Relaxed structures from a DFT study of the ligand transfer Cl* + Zn(C2H5)2 → C2H5* + ZnCl(C2H5), which hands C2H5 to a top Cu atom (originally bonded to 3 Cl) on CuCl(110)

They can include metastable forms and reference structures, such as a clean host or a free molecule. Learned potentials proposed many of the starting structures, and made any amorphous part.

A slab (C4Cl40Cu40H10Zn), relaxed in r2SCAN+rVV10 with the first 32 atoms held:
95
Lattice="13.0353 0 0 -4.3451 12.2898 0 0 0 25" pbc="T T F"
Cl 12.092 0.632 6
Cl 7.573 3.756 6.148
Cl -0.889 9.803 6.06
Cl 0.627 3.82 6.333
Cl 3.107 6.953 6.313
Cl 5.099 0.715 6.448
Cl 9.608 7.147 6.45
Cl 5.309 10.296 6.463
Cu 8.016 5.711 7.099
Cu 1.366 5.764 7.077
Cu 10.294 0.225 7.223
Cu 11.758 2.483 7.181
Cu 5.871 2.699 7.224
Cu 3.611 8.974 7.188
Cu -2.691 9.455 7.329
Cu -1.094 11.67 7.266
Cu 2.145 3.43 7.918
Cu 6.045 8.844 7.964
Cu 6.531 0.424 8.143
Cu -1.965 7.074 8.071
Cl 1.945 0.923 8.221
Cl 4.275 4.064 8.2
Cu 4.342 6.754 8.201
Cu 12.612 0.35 8.257
Cu 8.169 3.28 8.26
Cl 10.572 4.003 8.264
Cu -0.366 9.421 8.283
Cl 8.449 10.142 8.255
Cl 1.986 10.181 8.281
Cl 8.697 0.835 8.622
Cl 6.624 6.789 8.587
Cl 0.17 7.002 8.607
Cu 11.791 2.79 9.722
Cu 5.535 2.935 9.729
Cu 3.28 9.051 9.758
Cu -1.306 12.098 9.84
Cu -3.211 9.36 9.874
Cl 0.993 3.733 10.053
Cl 5.435 9.904 10.133
Cl 5.292 0.707 10.188
Cl 9.852 6.977 10.176
Cl 3.249 6.836 10.273
Cl 11.886 0.632 10.385
Cl 7.589 3.813 10.368
Cl -1.039 9.919 10.404
Cu 1.102 5.931 10.704
Cu 5.317 12.106 10.708
Cu 7.865 6.08 10.805
Cl 2.262 0.768 11.932
Cl 4.392 3.706 11.893
Cl 11.046 3.871 11.897
Cl 2.246 10.039 11.903
Cl 8.645 9.95 11.973
Cu 2.084 3.749 12.069
Cu 6.074 0.215 12.243
Cl -0.188 7.045 12.222
Cl 6.315 6.977 12.228
Cu 6.278 9.478 12.197
Cl 8.431 0.878 12.265
Cu 10.47 6.237 12.265
Cu 8.912 3.975 12.427
Cu 3.925 5.842 12.402
Cu 0.195 0.247 12.493
Cu 0.173 9.559 12.558
Cu 3.914 9.422 13.228
Cu 5.34 11.613 13.229
Cu -0.661 2.571 13.315
Cu 1.515 5.922 13.264
Cu 8.147 6.291 13.319
Cu 9.725 8.529 13.274
Cu -0.667 11.911 13.319
Cu 5.676 2.657 13.482
Cl 11.645 0.602 13.984
Cl 7.436 3.989 14.047
Cl 3.194 7.237 13.983
Cl 1.009 3.848 14.067
Cl -1.412 9.891 14.053
Cl 5.434 0.616 14.353
Cl 5.743 9.775 14.43
Cl 9.989 6.709 14.5
H 1.643 0.557 14.834
H 4.377 4.521 14.805
Zn 3.191 2.394 15.629
C 2.038 0.849 15.818
C 4.247 4.019 15.774
H 5.257 3.786 16.128
H -1.72 12.283 16.167
H 0.242 1.937 16.439
H 2.569 5.273 16.422
C 0.864 1.103 16.774
C 3.575 4.999 16.752
H 0.208 0.231 16.859
H 4.143 5.928 16.854
H 3.479 4.564 17.75
H 1.212 1.347 17.78

A slab (C4Cl40Cu40H10Zn), relaxed in r2SCAN+rVV10 with the first 32 atoms held:
95
Lattice="13.0353 0 0 -4.3451 12.2898 0 0 0 25" pbc="T T F"
Cl 12.092 0.632 6
Cl 7.573 3.756 6.148
Cl -0.889 9.803 6.06
Cl 0.627 3.82 6.333
Cl 3.107 6.953 6.313
Cl 5.099 0.715 6.448
Cl 9.608 7.147 6.45
Cl 5.309 10.296 6.463
Cu 8.016 5.711 7.099
Cu 1.366 5.764 7.077
Cu 10.294 0.225 7.223
Cu 11.758 2.483 7.181
Cu 5.871 2.699 7.224
Cu 3.611 8.974 7.188
Cu -2.691 9.455 7.329
Cu -1.094 11.67 7.266
Cu 2.145 3.43 7.918
Cu 6.045 8.844 7.964
Cu 6.531 0.424 8.143
Cu -1.965 7.074 8.071
Cl 1.945 0.923 8.221
Cl 4.275 4.064 8.2
Cu 4.342 6.754 8.201
Cu 12.612 0.35 8.257
Cu 8.169 3.28 8.26
Cl 10.572 4.003 8.264
Cu -0.366 9.421 8.283
Cl 8.449 10.142 8.255
Cl 1.986 10.181 8.281
Cl 8.697 0.835 8.622
Cl 6.624 6.789 8.587
Cl 0.17 7.002 8.607
Cu 11.791 2.802 9.728
Cu 5.533 2.891 9.717
Cu 3.293 8.977 9.701
Cu -3.208 9.35 9.866
Cu -1.229 12.18 9.856
Cl 0.972 3.756 10.023
Cl 5.421 9.91 10.122
Cl 5.326 0.687 10.226
Cl 9.863 6.983 10.18
Cl 3.275 6.795 10.302
Cl 11.846 0.641 10.374
Cl 7.568 3.835 10.364
Cl -1.049 9.958 10.394
Cu 1.108 5.947 10.706
Cu 7.843 6.114 10.774
Cu 5.29 12.089 10.75
Cl 2.186 0.846 11.906
Cl 4.334 3.716 11.878
Cl 11.056 3.9 11.905
Cl 2.297 9.891 11.888
Cl 8.637 10 11.954
Cu 1.972 3.641 12.058
Cl -0.145 7.073 12.243
Cl 6.329 7.061 12.209
Cu 6.272 9.568 12.198
Cl 8.372 0.843 12.267
Cu 10.529 6.285 12.271
Cu 1.737 12.084 12.314
Cu 8.906 4.08 12.362
Cu 0.122 0.291 12.453
Cu 4.02 5.82 12.523
Cu 0.175 9.649 12.544
Cu 1.554 5.891 13.237
Cu 9.712 8.576 13.247
Cu -0.629 2.629 13.304
Cu 8.197 6.41 13.279
Cu 3.958 9.399 13.283
Cu 5.323 11.67 13.297
Cu -0.719 11.932 13.254
Cl 11.657 0.669 14.026
Cu 5.047 3.581 14.023
Cl 7.43 4.199 13.993
Cl -1.437 9.959 14.033
Cl 5.269 0.9 14.078
Cl 1.065 3.844 14.113
Cl 3.225 7.201 14.064
Cl 10.037 6.788 14.498
Cl 5.781 9.823 14.459
H 8.892 1.753 15.243
H 3.725 4.416 15.245
H 7.903 0.314 15.459
H 2.941 2.051 15.776
C 8.449 1.096 15.996
C 4.28 3.765 15.951
Zn 6.072 2.775 16.059
H 9.273 0.613 16.532
C 3.303 2.738 16.542
H 4.599 4.494 16.708
C 7.53 1.869 16.945
H 2.433 3.226 16.989
H 3.767 2.127 17.323
H 8.104 2.624 17.492
H 7.112 1.196 17.7

A slab (C4Cl40Cu40H10Zn), relaxed in r2SCAN+rVV10 with the first 32 atoms held:
95
Lattice="13.0353 0 0 -4.3451 12.2898 0 0 0 25" pbc="T T F"
Cl 12.092 0.632 6
Cl 7.573 3.756 6.148
Cl -0.889 9.803 6.06
Cl 0.627 3.82 6.333
Cl 3.107 6.953 6.313
Cl 5.099 0.715 6.448
Cl 9.608 7.147 6.45
Cl 5.309 10.296 6.463
Cu 8.016 5.711 7.099
Cu 1.366 5.764 7.077
Cu 10.294 0.225 7.223
Cu 11.758 2.483 7.181
Cu 5.871 2.699 7.224
Cu 3.611 8.974 7.188
Cu -2.691 9.455 7.329
Cu -1.094 11.67 7.266
Cu 2.145 3.43 7.918
Cu 6.045 8.844 7.964
Cu 6.531 0.424 8.143
Cu -1.965 7.074 8.071
Cl 1.945 0.923 8.221
Cl 4.275 4.064 8.2
Cu 4.342 6.754 8.201
Cu 12.612 0.35 8.257
Cu 8.169 3.28 8.26
Cl 10.572 4.003 8.264
Cu -0.366 9.421 8.283
Cl 8.449 10.142 8.255
Cl 1.986 10.181 8.281
Cl 8.697 0.835 8.622
Cl 6.624 6.789 8.587
Cl 0.17 7.002 8.607
Cu 11.827 2.795 9.706
Cu 5.54 2.93 9.72
Cu 3.276 9.089 9.777
Cu -1.301 12.097 9.845
Cu -3.2 9.335 9.853
Cl 0.986 3.744 10.046
Cl 5.439 9.915 10.137
Cl 5.297 0.709 10.199
Cl 9.863 6.964 10.184
Cl 3.25 6.866 10.262
Cl 11.855 0.632 10.378
Cl 7.587 3.816 10.37
Cl -1.038 9.91 10.411
Cu 5.262 12.102 10.733
Cu 7.861 6.089 10.808
Cu 1.223 5.866 10.891
Cl 2.201 0.748 11.917
Cl 4.405 3.707 11.882
Cl 10.994 3.892 11.853
Cl 2.217 10.082 11.901
Cl 8.646 9.926 11.964
Cu 2.119 3.658 12.065
Cl 6.345 6.992 12.24
Cu 6.27 9.449 12.201
Cu 6.066 0.293 12.285
Cl 8.434 0.884 12.316
Cu 10.503 6.28 12.282
Cl -0.152 7.01 12.284
Cu 0.123 0.113 12.42
Cu 8.872 4.036 12.442
Cu 3.643 5.741 12.374
Cu 0.155 9.518 12.558
Cu 12.086 2.439 13.173
Cu 3.904 9.482 13.19
Cu 5.369 11.606 13.246
Cu -0.68 11.903 13.246
Cu 8.189 6.382 13.317
Cu 9.765 8.554 13.294
Cu 5.698 2.757 13.561
Cu 1.365 5.737 13.579
Cl 0.91 3.509 13.942
Cl 3.15 7.27 13.88
Cl 11.679 0.477 14.053
Cl 7.46 4.036 14.112
Cl -1.409 9.916 14.073
Cl 5.307 0.703 14.348
Cl 5.705 9.727 14.438
Cl 10.024 6.722 14.526
H 4.051 3.559 14.847
H 0.361 6.595 15.229
H 4.952 4.907 15.536
C 4.16 4.182 15.756
Zn 2.494 5.171 15.873
C 0.816 6.153 16.137
H -0.581 4.482 16.283
H 1.104 7.042 16.713
H 5.508 2.798 16.787
C 4.548 3.3 16.945
C -0.257 5.345 16.87
H 3.803 2.522 17.128
H -1.147 5.945 17.08
H 0.109 4.961 17.825
H 4.638 3.885 17.862

A slab (C2Cl39Cu40H5), relaxed in r2SCAN+rVV10 with the first 32 atoms held:
86
Lattice="13.0353 0 0 -4.3451 12.2898 0 0 0 25" pbc="T T F"
Cl 12.092 0.632 6
Cl 7.573 3.756 6.148
Cl -0.889 9.803 6.06
Cl 0.627 3.82 6.333
Cl 3.107 6.953 6.313
Cl 5.099 0.715 6.448
Cl 9.608 7.147 6.45
Cl 5.309 10.296 6.463
Cu 8.016 5.711 7.099
Cu 1.366 5.764 7.077
Cu 10.294 0.225 7.223
Cu 11.758 2.483 7.181
Cu 5.871 2.699 7.224
Cu 3.611 8.974 7.188
Cu -2.691 9.455 7.329
Cu -1.094 11.67 7.266
Cu 2.145 3.43 7.918
Cu 6.045 8.844 7.964
Cu 6.531 0.424 8.143
Cu -1.965 7.074 8.071
Cl 1.945 0.923 8.221
Cl 4.275 4.064 8.2
Cu 4.342 6.754 8.201
Cu 12.612 0.35 8.257
Cu 8.169 3.28 8.26
Cl 10.572 4.003 8.264
Cu -0.366 9.421 8.283
Cl 8.449 10.142 8.255
Cl 1.986 10.181 8.281
Cl 8.697 0.835 8.622
Cl 6.624 6.789 8.587
Cl 0.17 7.002 8.607
Cu 5.054 2.521 9.597
Cu 11.972 2.913 9.705
Cu 3.223 8.916 9.676
Cu -3.112 9.57 9.85
Cu -1.312 12.082 9.847
Cl 1.063 3.741 10.099
Cl 9.872 7.085 10.134
Cl 5.433 9.892 10.136
Cl 5.364 0.459 10.256
Cl 7.447 3.827 10.341
Cl 11.83 0.703 10.364
Cl 3.375 6.811 10.363
Cl -0.959 9.894 10.45
Cu 7.812 6.196 10.605
Cu 5.303 12.084 10.745
Cu 1.318 5.875 10.79
Cl 4.356 3.658 11.54
Cu 9.166 4.309 11.553
Cl 2.183 0.746 11.902
Cl 2.369 9.918 11.923
Cl 11.221 3.94 12.034
Cl 8.687 9.96 11.955
Cu 10.736 6.339 12.124
Cl -0.024 7.08 12.214
Cu 6.299 9.4 12.164
Cl 6.397 6.919 12.268
Cu 0.108 0.163 12.406
Cl 8.42 0.765 12.356
Cu 1.783 12.101 12.469
Cu 2.433 3.786 12.554
Cu 0.292 9.733 12.648
Cu 8.39 6.564 13.03
Cu 9.936 8.649 13.247
Cu 4.006 9.344 13.311
Cu 5.402 11.53 13.261
Cu -0.663 11.996 13.308
Cu -0.614 2.449 13.398
Cu 1.59 5.952 13.407
Cu 4.713 3.439 13.725
Cl 11.693 0.504 14.059
Cl 5.241 1.111 14.073
Cl -1.341 9.983 14.106
Cl 0.941 3.848 14.154
Cu 3.937 5.488 14.407
Cl 10.077 6.713 14.381
Cl 2.97 7.441 14.394
Cl 5.879 9.68 14.435
H 7.18 3.547 14.786
H 7.031 5.301 14.846
C 6.746 4.375 15.354
C 5.22 4.258 15.48
H 4.936 3.378 16.067
H 4.864 5.096 16.117
H 7.232 4.38 16.336

A slab (C4Cl40Cu40H10Zn), relaxed in r2SCAN+rVV10 with the first 32 atoms held:
95
Lattice="13.0353 0 0 -4.3451 12.2898 0 0 0 25" pbc="T T F"
Cl 12.092 0.632 6
Cl 7.573 3.756 6.148
Cl -0.889 9.803 6.06
Cl 0.627 3.82 6.333
Cl 3.107 6.953 6.313
Cl 5.099 0.715 6.448
Cl 9.608 7.147 6.45
Cl 5.309 10.296 6.463
Cu 8.016 5.711 7.099
Cu 1.366 5.764 7.077
Cu 10.294 0.225 7.223
Cu 11.758 2.483 7.181
Cu 5.871 2.699 7.224
Cu 3.611 8.974 7.188
Cu -2.691 9.455 7.329
Cu -1.094 11.67 7.266
Cu 2.145 3.43 7.918
Cu 6.045 8.844 7.964
Cu 6.531 0.424 8.143
Cu -1.965 7.074 8.071
Cl 1.945 0.923 8.221
Cl 4.275 4.064 8.2
Cu 4.342 6.754 8.201
Cu 12.612 0.35 8.257
Cu 8.169 3.28 8.26
Cl 10.572 4.003 8.264
Cu -0.366 9.421 8.283
Cl 8.449 10.142 8.255
Cl 1.986 10.181 8.281
Cl 8.697 0.835 8.622
Cl 6.624 6.789 8.587
Cl 0.17 7.002 8.607
Cu 11.807 2.788 9.712
Cu 5.534 2.927 9.725
Cu 3.266 9.069 9.775
Cu -3.209 9.328 9.859
Cu -1.287 12.125 9.854
Cl 0.993 3.731 10.046
Cl 5.428 9.903 10.134
Cl 5.306 0.702 10.2
Cl 9.85 6.966 10.18
Cl 3.242 6.848 10.265
Cl 11.864 0.629 10.382
Cl 7.59 3.814 10.367
Cl -1.052 9.931 10.4
Cu 1.131 5.905 10.747
Cu 5.285 12.094 10.724
Cu 7.85 6.088 10.802
Cl 2.229 0.778 11.94
Cl 4.41 3.703 11.873
Cl 11.054 3.889 11.871
Cl 2.223 10.039 11.905
Cl 8.625 9.945 11.96
Cu 2.115 3.696 12.056
Cl -0.176 7.04 12.226
Cl 6.31 6.976 12.234
Cu 6.26 9.462 12.202
Cu 6.072 0.325 12.285
Cl 8.438 0.88 12.296
Cu 10.483 6.264 12.278
Cu 0.153 0.19 12.443
Cu 8.92 4.006 12.401
Cu 3.816 5.795 12.367
Cu 0.155 9.527 12.568
Cu 3.89 9.453 13.218
Cu 5.36 11.609 13.245
Cu -0.782 2.517 13.254
Cu 1.44 5.813 13.349
Cu 8.149 6.313 13.313
Cu 9.716 8.546 13.273
Cu -0.654 11.901 13.262
Cu 5.664 2.768 13.581
Cl 11.673 0.541 14.028
Cl 0.988 3.693 14.024
Cl 3.151 7.204 13.955
Cl 7.502 4.001 14.068
Cl -1.434 9.919 14.052
Cl 5.345 0.684 14.359
Cl 5.703 9.74 14.438
Cl 9.982 6.733 14.507
H 3.975 3.384 14.903
H 4.965 4.842 15.116
H -0.1 6.293 15.239
C 4.309 4.137 15.639
H 0.843 7.712 15.689
C 0.3 6.854 16.093
Zn 2.718 5.117 16.18
H 5.965 2.956 16.49
H -0.57 7.25 16.627
C 5.049 3.468 16.804
C 1.183 5.98 16.986
H 4.42 2.723 17.299
H 0.578 5.177 17.424
H 5.338 4.199 17.562
H 1.544 6.571 17.835

A slab (C4Cl40Cu40H10Zn), relaxed in r2SCAN+rVV10 with the first 32 atoms held:
95
Lattice="13.0353 0 0 -4.3451 12.2898 0 0 0 25" pbc="T T F"
Cl 12.092 0.632 6
Cl 7.573 3.756 6.148
Cl -0.889 9.803 6.06
Cl 0.627 3.82 6.333
Cl 3.107 6.953 6.313
Cl 5.099 0.715 6.448
Cl 9.608 7.147 6.45
Cl 5.309 10.296 6.463
Cu 8.016 5.711 7.099
Cu 1.366 5.764 7.077
Cu 10.294 0.225 7.223
Cu 11.758 2.483 7.181
Cu 5.871 2.699 7.224
Cu 3.611 8.974 7.188
Cu -2.691 9.455 7.329
Cu -1.094 11.67 7.266
Cu 2.145 3.43 7.918
Cu 6.045 8.844 7.964
Cu 6.531 0.424 8.143
Cu -1.965 7.074 8.071
Cl 1.945 0.923 8.221
Cl 4.275 4.064 8.2
Cu 4.342 6.754 8.201
Cu 12.612 0.35 8.257
Cu 8.169 3.28 8.26
Cl 10.572 4.003 8.264
Cu -0.366 9.421 8.283
Cl 8.449 10.142 8.255
Cl 1.986 10.181 8.281
Cl 8.697 0.835 8.622
Cl 6.624 6.789 8.587
Cl 0.17 7.002 8.607
Cu 11.738 2.774 9.732
Cu 5.565 2.931 9.718
Cu 3.256 8.984 9.746
Cu -1.267 12.13 9.841
Cu -3.219 9.354 9.876
Cl 0.962 3.715 10.019
Cl 5.393 9.945 10.1
Cl 5.325 0.711 10.226
Cl 9.878 6.98 10.184
Cl 3.258 6.773 10.279
Cl 11.866 0.628 10.386
Cl 7.584 3.852 10.36
Cl -1.048 9.933 10.396
Cu 1.116 5.904 10.718
Cu 7.843 6.139 10.761
Cu 5.259 12.107 10.77
Cl 4.27 3.701 11.836
Cl 11.053 3.866 11.936
Cl 2.242 9.86 11.851
Cl 8.608 9.993 11.948
Cl 2.28 0.764 11.974
Cu 1.794 3.568 12.086
Cu 6.083 0.123 12.244
Cl 6.302 7.112 12.155
Cu 6.22 9.606 12.188
Cl 8.401 0.955 12.288
Cu 10.502 6.278 12.286
Cl -0.151 6.988 12.262
Cu 0.178 0.247 12.444
Cu 8.924 4.115 12.421
Cu 4.013 5.838 12.451
Cu 0.134 9.46 12.53
Cu -0.581 11.918 13.215
Cu -0.543 2.619 13.303
Cu 1.574 5.851 13.265
Cu 8.169 6.489 13.252
Cu 9.717 8.586 13.255
Cu 3.885 9.432 13.254
Cu 5.295 11.713 13.296
Cu 4.97 3.337 13.889
Cl 7.306 4.304 13.889
Cl 11.692 0.655 13.992
Cl -1.465 9.895 14.007
Cl 3.248 7.154 14.061
Cl 1.135 3.806 14.201
Cl 5.694 9.85 14.442
Cl 1.295 12.144 14.399
Cl 9.995 6.769 14.506
H 9.535 2.729 15.013
H 2.962 1.563 15.3
Zn 6.415 2.147 15.43
H 3.94 3.938 15.507
H 8.348 0.592 15.629
C 4.502 3.025 15.8
C 9.293 2.497 16.055
C 8.116 1.528 16.154
C 3.513 1.917 16.173
H 10.198 2.079 16.507
H 9.085 3.448 16.549
H 4.016 1.049 16.602
H 5.032 3.389 16.694
H 2.781 2.272 16.904
H 7.948 1.244 17.199
